First-principles data

formula & symmetry & case & theory & remark & result & measured \\
\hline
ordered ScSn$_{0.5}$Ge$_{0.5}$SbTe$_{4}$ & No. 21 & - & B3LYP & doubtful: it includes the strain energy of another functional's geometry & mixing energy relative to ScGeSbTe$_{4}$ and ScSnSbTe$_{4}$ in the I-4m2 structure 0.013 meV atom⁻¹ & - \\
(001) B20 CrSi surface & - & d$_{slab}$ = 6.8 Å & LDA & doubtful & work function Φ 4.5 eV & CrSi (P213): work function 3.47 eV (298 K) \\
ordered Cd$_{0.5}$Zn$_{0.5}$O & No. 31 & - & PBEsol & - & mean atomic volume 14 Å^3/atom & - \\
BaSrSb4O12 & P2/m & - & PBE & - & calculated widest band gap in the vicinity of the Fermi level 2.788 eV; calculated E$_{LUMO}$ − E$_{HOMO}$ 2.788 eV & - \\
Ni$_{3}$Co$_{6}$V$_{2}$Ta & No. 166 & - & WC & - & electronic density of states near the Fermi level (within about 0.4 eV) 0.869 states/eV per atom; spin polarization near E$_{F}$ -16.59 %; highest spin moment of any atom 0.409 Bohr magnetons & - \\
spinel Ti$_{2}$CuS$_{4}$ & - & - & SevenNet-0 (machine-learned potential) & - & heat of formation -1.2 eV per atom & - \\
ZnSiN2 & R-3m & (11-20) surface, 7.1 Å film & SevenNet-0+D3(BJ) (machine-learned potential) & - & surface energy 2.4 J/m2 & - \\
(100) Mo$_{2}$Ti$_{2}$CN surface & No. 119 & d$_{slab}$ = 6.3 Å & PET-OMat-S (machine-learned potential) & - & surface energy 1.8 J/m2 & - \\
(001) AlPt$_{2}$Mg surface & No. 4 & d$_{slab}$ = 14.9 Å & r2SCAN & doubtful & electronic density of states near the Fermi level (within about 0.2 eV) 0.312 states/eV per atom & - \\
Al$_{3}$BP$_{4}$ & - & nanosheet & PBEsol & - & ionization potential 5.4 eV & - \\
PtNi2Al3 & Cmmm & (010) surface, 12.3 Å film & PET-OMat-S (machine-learned potential) & - & surface energy 1.5 J/m2 & - \\
(11-20) ordered In$_{0.8}$Ga$_{0.2}$As$_{0.4}$Sb$_{0.6}$ surface & No. 160 & d$_{slab}$ = 9.0 Å & PBE & - & surface energy 0.3 J/m2 & - \\
TaHfN$_{2}$ & No. 38 & neutral nitrogen vacancy (site 2 of 2), simulation box of 36 atoms & PBEsol & - & electronic density of states near the Fermi level (within about 0.4 eV) 0.332 states/eV per atom & - \\
ordered Sb$_{2}$Se$_{1.5}$Te$_{1.5}$ & No. 2 & - & PBE+D3(BJ) & - & length of lattice vector a 4.151 Å; b 7.098 Å; length of lattice vector c 10.05 Å & - \\
Mg$_{3}$CaF$_{8}$ & No. 221 & - & r2SCAN & - & heat of formation -3.8 eV per atom & - \\
rhombohedral LaOF & No. 166 & neutral lanthanum vacancy, simulation box of 24 atoms & r2SCAN+rVV10 & - & net spin magnetisation per cell 3 Bohr magnetons; highest spin moment of any atom 0.766 Bohr magnetons & - \\